Simulation summary

Q: What does DFT-r2SCAN give for a (100)-oriented surface of HfTaSi (space group No. 129) (slab thickness = 9.5 Å)?
A: The work function is 4.2 eV.

Q: What does HSE12 give for a (110)-oriented surface of Zr₂Co₃Si₄ (space group No. 64) (slab thickness = 7.2 Å)?
A: The work function is 4.4 eV.

Task: estimate the DFT-r2SCAN result for a (112̄0)-oriented surface of SrAu₃ (space group No. 166) (slab thickness = 11.7 Å).
Answer: work function 4.1 eV

Task: estimate the SG4 result for a (110)-oriented surface of Hf₅Fe₄Zn (space group No. 123) (slab thickness = 8.8 Å).
Answer: work function 4.2 eV

Q: What does HSE03 give for a (100)-oriented surface of Hf₂TiCrN₄ (space group No. 119) (slab thickness = 8.8 Å)?
A: The work function is 2.4 eV.

Task: estimate the DFT (LDA) result for a (100) slab of NbRh₅ (ca. 8 Å thick).
Answer: work function 5.1 eV

Task: estimate the DFT-HSE06 result for the (001) surface of Ti2VC2 (space group C2/m) (22.1 Å film).
Answer: work function 2.6 eV

Q: What does DFT-PBEsol give for a (010)-oriented surface of Sc₄BBrCl₄ (space group No. 12) (slab thickness = 5.3 Å)?
A: The work function is 2.8 eV.

Q: What does DFT-PBEsol give for a (101̄0)-oriented surface of Nb₃W₂Mo₄ (space group No. 164) (slab thickness = 11.7 Å)?
A: The work function is 4.0 eV.

Task: estimate the DFT-HSE06 result for the (0001) surface of Rh3Al4 (space group R-3m) (13.4 Å film).
Answer: work function 4.4 eV

Q: What does r2SCAN+SOC give for a (100)-oriented surface of Pd₇Cu₅ (space group No. 12) (slab thickness = 3.6 Å)?
A: The work function is 4.6 eV.

Task: estimate the DFT-r2SCAN result for a (110)-oriented surface of AgCu₉ (space group No. 47) (slab thickness = 8.3 Å).
Answer: work function 4.7 eV

Q: What does DFT-r2SCAN give for a (101)-oriented surface of CaTi₂Ir₃ (space group No. 123) (slab thickness = 8.7 Å)?
A: The work function is 3.6 eV.

Task: estimate the DFT-PBEsol result for a (001)-oriented surface of Sc₃Ga₂N₅ (space group No. 71) (slab thickness = 7.7 Å).
Answer: work function 3.1 eV

Task: estimate the SOGGA result for the (11-20) surface of RhCu2Al3 (space group P-3m1) (8.4 Å film).
Answer: work function 4.7 eV

Task: estimate the DFT-r2SCAN result for a (112̄0)-oriented surface of NiAgCu₂ (space group No. 160) (slab thickness = 5.3 Å).
Answer: work function 4.3 eV